DFT results

AgAuPdSn (11-20) (P3m1), 6.2 Å thick / r²SCAN / surface energy 0.69 J/m²
Ba3Ta2O8 (R-3m), W_{Ta} center, 1 out of 4 / LDA / net spin moment of the cell 0.907 μB / largest spin moment on one atom 0.520 μB
CaSc4Ga5 (P4/mmm), (110) surface, 9.5 Å film / r2SCAN-L / density of states within about 0.2 eV of the Fermi level 0.612 states/eV per atom
CuCrGeS4 (C2/m), neutral Ge vacancy, 28-atom cell, from the pure elements / SCAN+rVV10 (remark: doubtful: it includes the strain energy of another functional's geometry) / defect formation energy 3.73 eV